Calculated properties

compound	space group	case	functional	remark	result
model 2 of the polar SiO2/4H-SiC interfaces	-	Si atom (bonded to 4 C at 1.88 to 1.89 Å; 6.4 Å into the 4H-SiC from the interface at the C face (000-1) of 4H-SiC) in a stack	HSE06 ΔSCF	atoms' shifts narrowly missed their lab check; one small model of the interface; the frozen core made Si's shifts 12% too large in test molecules	Si 2p core-level shift with respect to the mean binding energy in the 4H-SiC interior 0.00 eV
clean (110) surface of tungsten	-	reaction Hf(NMe2)4 → Hf(NMe2)3* + NMe2* (Hf(NMe2)4 = tetrakis(dimethylamido)hafnium) at a full inhibitor layer of hexanethiol (bound by HexSH → C6H13S* + ½ H2; 6.1 per nm²), in-plane cell area 1.48 nm²	r2SCAN+rVV10	not checked against measurements; from a constrained structure, not a true saddle; the inhibitors move aside, over an unknown barrier	TS energy relative to separated reactants 12.08 eV; energy barrier with respect to the adsorbed state 12.52 eV; shift of the transition-state energy by the inhibitor, inhibited less uninhibited surface, each at its best site 15.67 eV
gas-phase dissociation Hnacnac → CH3NHC(CH2)CHC(CH3)NCH3 + H	-	parent molecule: N,N'-dimethyl-2,4-pentanediimine (enamine)	r2SCAN-D4//ωB97X-D3(BJ)	not checked against measurements	D_0 3.51 eV
silicon (001)-2x1 passivated with chlorine except at the sites involved	-	reaction H2O(g) → OH* + H* (dissociative adsorption) at the two atoms of one dimer (bare Si and bare Si), A_cell = 2.36 nm²	HSE06-D3(BJ)//r2SCAN+rVV10 with a ωB97M-V cluster correction	not checked against measurements	E_ads before reaction (negative = bound) -1.26 eV; reaction energy ΔE (separated reactants → product) -2.93 eV
cubic AlP (aluminum phosphide)	F-43m	substitutional Zr on the Al site at the (111) intrinsic stacking fault, charge state +1	PBEsol on rescaled r2SCAN geometries (VASP)	not checked against measurements; uncertain by about 0.005 eV from the potential step across the fault	dopant segregation energy at the site closest to the fault plane, taken from the side of the polar fault with the lower dopant energy, negative values meaning segregation is favored -0.053 eV; dopant segregation energy at the most favorable site near the fault, taken from the side of the polar fault with the lower dopant energy, negative values meaning segregation is favored -0.057 eV
single In atom on freestanding 1H-WSe2 monolayer with an Se divacancy formed by removing the top and bottom Se atoms of one column	-	-	HSE06+rVV10 on r2SCAN+rVV10 geometries	not checked against measurements; the saddle is unconfirmed	ΔE‡ for passage through the sheet, relative to the landing site 3.05 eV
2H-tungsten diselenide	P63/mmc	beryllium on the tungsten site	r2SCAN+rVV10 with HSE06 band edges	a lower state may be missing	charge-state transition level (0/-1) referenced to the VBM 0.51 eV; charge-state transition level (0/-1) under the CBM 0.99 eV; charge-state transition level (-1/-2) referenced to the VBM 0.97 eV; charge-state transition level (-1/-2) under the CBM 0.53 eV
cubic Cu2O (cuprous oxide)	Pn-3m	zinc in an interstitial position	r2SCAN with HSE06 band edges	a lower state may be missing; a further charge may be stable	lowest stable charge state 0.00 e
amorphous InGaZnO4	-	Zn atom (neighbours O at 1.88, 1.90 and 2.02 Å; H at 1.73 Å; nearest metal Zn at 2.71 Å; 1.73 Å from the defect) at interstitial H (charge 0; as H on metal; nearest metals Zn at 1.7 Å, Zn at 1.7 Å, Ga at 3.1 Å, Ga at 3.2 Å and Zn at 3.4 Å)	HSE06 on r2SCAN geometries	a learned potential made the glass; the structure isn't a minimum in HSE06; the isotropic part lacks core polarization; this form is never the stable one in HSE06	A_iso(⁶⁷Zn) -51.3 MHz; smallest-magnitude ⁶⁷Zn A-tensor principal component -36.7 MHz; intermediate-magnitude ⁶⁷Zn A-tensor principal component -49.7 MHz; ⁶⁷Zn hyperfine tensor eigenvalue of greatest magnitude -67.4 MHz
amorphous In-Ga-Zn oxide (In:Ga:Zn = 2:1:2)	-	In atom (neighbours O at 2.09, 2.12, 2.13, 2.18, 2.18 and 2.26 Å; nearest metal Ga at 2.89 Å; 6.94 Å from the defect) at an O vacancy holding one H (charge 0; as H on metal; the missing O was bonded to 2 In and 2 Zn; nearest metals Zn at 1.9 Å, In at 2.1 Å, In at 2.3 Å, Zn at 2.4 Å and Ga at 2.7 Å)	HSE06 on r2SCAN geometries	a learned potential made the glass; it may ionize in a larger cell; this form is never the stable one in HSE06	s-channel spin population in the atom's projector augmented-wave sphere 0.002 electrons; p-orbital spin population in the atom's PAW sphere 0.000 electrons; local d spin magnetization in the PAW sphere 0.000 electrons
gaseous GeF2Cl2	-	name: dichlorodifluorogermane	binary-encounter-Bethe (BEB) theory on Hartree-Fock orbitals with an ωB97M-V threshold	not checked against measurements	total ionization cross section at an incident electron energy of 15 eV 0.366 Å²; total ionization cross section at an incident electron energy of 20 eV 2.13 Å²; total ionization cross section at an incident electron energy of 30 eV 5.35 Å²; total ionization cross section at an incident electron energy of 50 eV 8.42 Å²; total ionization cross section at an incident electron energy of 70 eV 9.38 Å²; total ionization cross section at an incident electron energy of 100 eV 9.48 Å²
hydrogen transfer from adsorbed CH3CH2CH2 to the Si-terminated (10-11) surface of hexagonal MoSi2 to form adsorbed CH3CH2CH	-	-	RPBE//rev-vdW-DF2	not checked against measurements	ΔrE for separately adsorbed species -0.04 eV